{"formula": "c-BAs", "case": "Ti substitutional on B, M_tot = 1 μ_B at q = 0, M_tot = 2 μ_B at q = -1", "xc": "HSE06", "remark": "such barriers missed their lab check, and real ones can be far lower", "classical e⁻ capture barrier (CCD curve crossing, q_initial = 0) [eV]": 1.55, "electron capture barrier from Marcus theory (initial charge state 0) [eV]": 1.58}
{"formula": "interstitial O in a non-crystalline In-Ga-Zn mixed oxide (In:Ga:Zn = 1:3:6 by moles of metal)", "case": "where at net charge 0 the defect is a peroxide dumbbell, its two O ends bound to Zn at 1.92/1.95/2.24 Å and 1.98/2.10 Å respectively", "xc": "HSE06", "remark": "a learned potential made the glass; not checked against measurements, and a related check on crystals missed; one site in one model; includes a lasting rearrangement of the glass", "(−2/0) charge transition level above the VBM [eV]": 1.43}
{"formula": "extra Ge atom in amorphous SiOₓ with x = 1.5", "case": "charge state 0, averaged over cells", "xc": "r²SCAN+rVV10 on r²SCAN geometries", "remark": "not checked against measurements; the glass is a bond-switching model; an electronic state is unsure", "barrier to diffuse 10 Å from its lowest-energy site [eV]": 2.41}
{"formula": "fluorinated (-111) facet of m-ZrO2 carrying 18.0 F per square nanometre", "case": "ligand transfer F* + Al(C2H5)3 → C2H5* + AlF(C2H5)2, which hands C2H5 to a top Zr atom (originally bonded to 5 F and 3 O), surface unit cell of 1.33 nm²", "xc": "r²SCAN+rVV10", "remark": "the starting site has a lower form; the surface is metastable, as it has a lower form", "d(C–Zr) of the new bond in the product [angstrom]": 2.21}
{"formula": "the gas-phase protolysis SiH2Cl2 + PH3 → PH2SiH2Cl + HCl", "xc": "transition-state theory with Eckart tunneling on ωB97M-V//ωB97X-D3(BJ)", "remark": "this method missed its lab check on rates", "log₁₀ reaction probability per collision (100 °C, high-pressure limit)": -25.8, "log₁₀ reaction probability per collision (200 °C, high-pressure limit)": -21.1, "log₁₀ reaction probability per collision (300 °C, high-pressure limit)": -18.0, "log₁₀ reaction probability per collision (400 °C, high-pressure limit)": -15.8}
{"formula": "freestanding (101)-oriented HfO2 thin film 8 cation layers thick, cut from the ferroelectric orthorhombic Pca2_1 phase", "case": "polarization along c, 1 F⁻ adsorbed on the positive surface and 1 O replaced by F on the negative surface per 36 Å² cell", "xc": "PBEsol on r²SCAN+rVV10 geometries", "remark": "not checked against measurements; the bare film is only metastable", "total-energy change from the pristine slab per charge pair introduced at the surfaces, with HF as reactant and H2O as product (negative = exothermic) [eV]": -4.094}
{"formula": "wurtzite AlN", "sg": "P63mc", "case": "Y on Al's site, charge +1, spin 1/2, about Cs symmetry, nucleus: Y with 5 N at 2.14 to 2.84 Å, part of the defect, 2.21 Å from the atom with the most spin", "xc": "PBEsol on HSE06 geometries", "spin-up minus spin-down electron count in the atom's Voronoi cell [electrons]": 0.046}
{"formula": "pristine (001) facet of C54-type TiSi2", "case": "reacted InCl3 (split into In (on Si) and 3 × Cl (on Ti)), surface coverage 0.64 nm⁻²", "xc": "r²SCAN on r²SCAN+rVV10 geometries", "remark": "the thin slab distorts; the surface is metastable, as it has a lower form; other products may be lower", "Φ (with adsorbate) [eV]": 4.33}